Simulation summary

formula, case, functional, remark, result
COOH* on Ir(111) at an EtCp precoverage of 1.2 nm⁻², 1.61 nm² cell, r2SCAN+rVV10//rev-vdW-DF2, the same calculation in rev-vdW-DF2 missed its lab check on clean surfaces, "formation energy relative to H₂O(g), CH₄(g) and H₂(g) 0.94 eV"
extra F atom at an interstitial site near the amorphous Al₂O₃/amorphous InGaZnO₄ interface, "6.3 Å into the amorphous InGaZnO4 from interface 2, bonded to 2 In at charge +1, bonded to 2 In + 1 Zn at charge -1, Fermi level at the VBM of amorphous InGaZnO4, against F2 molecules", r2SCAN meta-GGA, one site in one model; not checked against measurements, "ΔEf, charge state +1 -2.12 eV; ΔEf, charge state 0 -1.31 eV"
N on O's site near the interface of amorphous Al2O3 on amorphous InGaZn4O7, "1.0 Å into the amorphous InGaZn4O7 from interface 1, at a site bonded to 1 Al + 2 Ga + 1 Zn, Fermi level at the VBM of amorphous InGaZn4O7, against N2 molecules and O2 molecules", HISS, one site in one model; not checked against measurements, "ΔEf, charge state 0 4.52 eV; ΔEf, charge state -1 6.30 eV"
cyclo[CCHCHCHCH] adsorbed on Si-terminated NiSi2(111) precovered with 5.2 CH3 per nm², 1.15 nm² cell, rev-vdW-DF2, this method missed its lab check on clean surfaces, "formation energy (reference species: CH₄(g), H₂(g)) 6.08 eV; adsorption energy relative to that on the clean surface (positive = destabilized) 0.53 eV"
silicon on the gallium site near the interface of Si₃N₄ on polar-face Al₀.₂₅Ga₀.₇₅N, "3.9 Å into the Al0.25Ga0.75N from interface 2, the N face, (000-1), of Al0.25Ga0.75N against Si3N4, at a site bonded to 4 N, Fermi level at the VBM of Al0.25Ga0.75N, against Si and α-Ga", HSE06 hybrid DFT, one site in one model; a hybrid's energy for a metal is a doubtful reference; not checked against measurements, "ΔEf, charge state +1 -3.40 eV"
"SiF₃* on CsCl-structured RuSi(110), Ru/Si-terminated, precovered with 3.1 Cl nm⁻²", 0.97 nm² cell, RPBE//rev-vdW-DF2, the same calculation in rev-vdW-DF2 missed its lab check on clean surfaces, "formation energy relative to HF(g), SiH₄(g) and H₂(g) -3.95 eV; adsorption energy relative to that on the clean surface (positive = destabilized) 0.03 eV"
SiOC(CF₃)(CHC(CF₃)(O)) surface species on Rh(100), -, optB88-vdW//rev-vdW-DF2, the same calculation in rev-vdW-DF2 missed its lab check, "formation energy referenced to gas-phase H₂O, CH₄, SiH₄, HF and H₂ 5.73 eV"
O-vacancy defect near the HfO₂(100) (orthorhombic)/Al₂O₃ (amorphous) interface, "1.3 Å into the amorphous Al2O3 from interface 1, at a site bonded to 3 Al, Fermi level at the VBM of orthorhombic HfO2, against O2 molecules", r2SCAN meta-GGA, one site in one model; not checked against measurements, "ΔEf, charge state +1 4.16 eV; ΔEf, charge state 0 6.77 eV"
interstitial H near the interface of SiO2 on Si(001) (model 2), "7.0 Å into the Si from interface 2, bonded to 2 Si at charge +1, bonded to 1 Si at charge -1, Fermi level at the VBM of Si, against H2 molecules", r2SCAN meta-GGA, one site in one model; its depth differs with its charge; not checked against measurements, "ΔEf, charge state -1 2.12 eV"
O adatom on Mo(110) already carrying 1.8 CH₂CHCHCH₂ species/nm², 1.12 nm² cell, RPBE//rev-vdW-DF2, the same calculation in rev-vdW-DF2 missed its lab check on clean surfaces; the layer has a lower arrangement that the search missed, "formation energy (reference species: H₂O(g), H₂(g)) -1.46 eV; adsorption energy relative to that on the clean surface (positive = destabilized) -0.05 eV"
additional H atom adsorbed on the Si-terminated (112) surface of tetragonal WSi₂ carrying 7.2 preadsorbed H per nm², 1.24 nm² cell, r2SCAN+rVV10//rev-vdW-DF2, "the same calculation in rev-vdW-DF2 missed its lab check on clean surfaces; the layer rearranges into a higher form than its reference, and a lower one may exist", ΔEf (vs. H₂(g)) -0.44 eV; adsorption energy relative to that on the clean surface (positive = destabilized) 0.24 eV
Si(CH₃)₃ on the (001) face of Al/Cu-terminated η2-CuAl in the b < c < a setting, -, optB88-vdW//rev-vdW-DF2, the same calculation in rev-vdW-DF2 missed its lab check, "formation energy relative to CH₄(g), SiH₄(g) and H₂(g) 0.04 eV"
Al(CH₃)₂ on Al/Ni-terminated NiAl(110) in the presence of preadsorbed PF₃ (3.2 × 10¹⁴ cm⁻²), 0.94 nm² cell, RPBE//rev-vdW-DF2, the same calculation in rev-vdW-DF2 missed its lab check on clean surfaces, formation energy E_f with respect to solid aluminum and gaseous CH₄ and H₂ 1.39 eV; adsorption energy relative to that on the clean surface (positive = destabilized) 0.57 eV
SiH₂CH₃ on the Ni/Si-terminated (111) surface of NiSi at an initial Cl coverage of 6.9 atoms nm⁻², 1.16 nm² cell, r2SCAN+rVV10//rev-vdW-DF2, the same calculation in rev-vdW-DF2 missed its lab check on clean surfaces, "formation energy relative to CH₄(g), SiH₄(g) and H₂(g) -0.53 eV; adsorption energy relative to that on the clean surface (positive = destabilized) 0.27 eV"
interstitial C close to the interfaces between SiO₂ and both polar basal faces of 4H-SiC (model 3), "5.0 Å into the amorphous SiO2 from interface 2, the C face, (000-1), of 4H-SiC against SiO2, bonded to 1 O + 1 Si at charge +2, bonded to 1 O + 2 Si at charge -2, Fermi level at the VBM of 4H-SiC, against graphite", r2SCAN meta-GGA, one site in one model; includes a wider rearrangement of the stack; the defect moves or rebonds away from this site; not checked against measurements, "ΔEf, charge state -2 11.23 eV"
cyclo[CH2CHCHCHCHCH] adsorbed on Ru(0001) precovered with 3.9 CO per nm², 1.02 nm² cell, RPBE//rev-vdW-DF2, the same calculation in rev-vdW-DF2 missed its lab check on clean surfaces, "formation energy (reference species: CH₄(g), H₂(g)) 6.77 eV; adsorption energy relative to that on the clean surface (positive = destabilized) 0.40 eV"
"O_i near the SiO₂/Si₀.₇₅Ge₀.₂₅(001) interface, Si₀.₇₅Ge₀.₂₅ coherently strained to Si", "0.9 Å into the Si0.75Ge0.25 from interface 2, bonded to 2 Si at charge 0, Fermi level at the VBM of Si0.75Ge0.25, against O2 molecules", HISS, one site in one model; the defect moves or rebonds away from this site; not checked against measurements, "ΔEf, charge state 0 -3.98 eV"
Ti(CH3)2 adsorbed on Si/Ti-terminated C54-TiSi2(131) (axes a < b < c), -, RPBE//rev-vdW-DF2, the same calculation in rev-vdW-DF2 missed its lab check, formation energy E_f with respect to solid titanium and gaseous CH₄ and H₂ 0.03 eV
extra O atom at an interstitial site near the amorphous HfO₂/amorphous In₂O₃ interface, "5.0 Å into the amorphous In2O3 from interface 2, bonded to 2 In + 1 O at charge +2, bonded to 3 In at charge -2, Fermi level at the VBM of amorphous In2O3, against O2 molecules", HISS, one site in one model; includes a wider rearrangement of the stack; not converged with the cell's size; not checked against measurements, "ΔEf, charge state -1 3.28 eV; ΔEf, charge state -2 5.20 eV"
Zr(MeCp)2 adsorbed on Al-terminated D023-ZrAl3(110), -, rev-vdW-DF2, this method missed its lab check, formation energy E_f with respect to solid zirconium and gaseous CH₄ and H₂ 9.59 eV
cyclic surface species [C(CHCH)CHCHCHCH] on the Al termination of Ni₂Al₃(101̄1), -, RPBE//rev-vdW-DF2, the same calculation in rev-vdW-DF2 missed its lab check, "formation energy (reference species: CH₄(g), H₂(g)) 8.55 eV"
interstitial Si near the interface of HfO2/SiO2 on Si(001), "2.6 Å into the amorphous SiO2 from interface 1, the upper (001) face of Si against SiO2, bonded to 2 O at charge +2, bonded to 1 O + 2 Si at charge -2, Fermi level at the VBM of Si, against Si", HISS, one site in one model; its depth differs with its charge; not checked against measurements, "ΔEf, charge state +2 3.07 eV"